Q: What does r2SCAN give for the (001) surface of SnGeO4 (I41/a) (8.0 Å film)?
A: The valence band maximum below the vacuum level is 8.20 eV.